wurtzite gallium(III) nitride, W_i migration, q = +2, unpaired electrons: 2
functional: RPA+ on HSE06's orbitals
remark: this method missed its lab check
barrier height for (0 0 1) in-plane migration: 1.10 eV

HfO2 [P21/c], Zr migration by the interstitial mechanism, monoclinic, charge +4
functional: r2SCAN meta-GGA
migration barrier along [1 0 0]: 2.37 eV
upper-bound estimate of the (0 1 0) in-plane migration energy barrier: 2.50 eV
3D migration energy Em (upper bound): 2.52 eV

zinc-blende indium(III) phosphide, S_i migration, q = 0
functional: HSE06 hybrid DFT
3D migration barrier: 0.97 eV

zinc-blende aluminum arsenide, S_i migration, q = 0
functional: HSE06 hybrid DFT
3D migration barrier: 0.92 eV

Ge, Cl migration by the interstitial mechanism, diamond-cubic, charge +1
functional: HSE06 hybrid DFT
remark: not checked against measurements
3D migration barrier: 1.89 eV

Ta3SnS6 [P63/mcm], sulfur vacancy (V_S) diffusion, path: the easiest
functional: r2SCAN on a learned potential's paths
diffusion barrier: 1.96 eV

α-quartz germania, S_i migration, q = 0
functional: CCSD(T) embedded in RPA+
remark: this method missed its lab check
migration barrier along [0 0 1]: 1.05 eV

rhombohedral LAO, B_i migration, q = +3
functional: RPA+ on HSE06's orbitals
remark: this method missed its lab check
barrier height for (0 0 1) in-plane migration: 1.66 eV

bixbyite indium(III) oxide, Fe_i migration, q = +3, unpaired electrons: 5
functional: HSE06 hybrid DFT
3D migration barrier: 1.11 eV

bulk 2H-tungsten diselenide, Zr_i migration, q = +2, unpaired electrons: 2
functional: r2SCAN meta-GGA
remark: r2SCAN's barrier changed by -0.15 eV from the smaller supercell to the larger, so it may not be converged in the cell's size
migration energy for two-dimensional diffusion in the (0 0 1) plane: 0.98 eV
3D migration energy Em (upper bound): 3.76 eV

diamond-cubic carbon, Zn_i migration, q = +2
functional: RPA+ on r2SCAN's orbitals
3D migration barrier: 0.90 eV

ordered zinc-blende SiGe, Na_i migration, q = +1
functional: HSE06 hybrid DFT
3D migration barrier: 1.09 eV

yttrium pentaphosphide (YP5) [P21/m], yttrium vacancy (V_Y) diffusion, ion charge: 3, path: the easiest
functional: r2SCAN on a learned potential's paths
diffusion barrier: 1.75 eV

Ni4SrO8 [R-3m], strontium vacancy (V_Sr) diffusion, ion charge: 2, path: the easiest
functional: r2SCAN+U on a learned potential's paths
diffusion barrier: 0.63 eV

zinc-blende gallium(III) phosphide, interstitial vanadium diffusion, q = +2, unpaired electrons: 3
functional: r2SCAN meta-GGA
3D migration barrier: 1.58 eV

La2O3, Fe migration by the interstitial mechanism, hexagonal, charge +1, unpaired electrons: 3
functional: r2SCAN meta-GGA
remark: this method missed its lab check
barrier height for (0 0 1) in-plane migration: 0.75 eV

Ga4Ti2Sc [I4/mmm], gallium vacancy (V_Ga) diffusion, path: the easiest
functional: r2SCAN on a learned potential's paths
diffusion barrier: 0.81 eV

bulk 2H-tungsten disulphide, Zn_i migration, q = 0
functional: r2SCAN meta-GGA
migration energy for two-dimensional diffusion in the (0 0 1) plane: 1.07 eV

ZnRuO4 [P2/c], Zn migration by the vacancy mechanism, charge: 2, path: the easiest
functional: r2SCAN on a learned potential's paths
diffusion barrier: 1.26 eV

LiKTe [P4/nmm], lithium vacancy (V_Li) diffusion, ion charge: 1, path: the easiest
functional: r2SCAN+rVV10 on a learned potential's paths
diffusion barrier: 0.62 eV

4H-silicon carbide, diffusion of the B_C-V_C complex, q = -1
functional: r2SCAN meta-GGA
migration energy for two-dimensional diffusion in the (0 0 1) plane: 4.20 eV
highest saddle-point energy for solute jumps: 3.36 eV
3D migration energy Em (upper bound): 4.45 eV

rhombohedral yttrium oxyfluoride, Ti_i migration, q = +2, unpaired electrons: 2
functional: HSE06 hybrid DFT
remark: 1 of the search's elastic bands or relaxations gave no result, which could hide a lower path; r2SCAN's barrier changed by +0.44 eV from the smaller supercell to the larger, so it may not be converged in the cell's size; In r2SCAN the search met a form with two or more host atoms on other elements' sites, 3.8 eV under the path's top
migration energy for two-dimensional diffusion in the (0 0 1) plane: 4.47 eV

zinc-blende boron arsenide, N_i migration, q = +1
functional: HSE06 hybrid DFT
remark: this method missed its lab check
3D migration barrier: 1.73 eV

Zr3HfO8 [P-1], oxygen vacancy (V_O) diffusion, ion charge: -2, path: the easiest
functional: r2SCAN on a learned potential's paths
diffusion barrier: 0.76 eV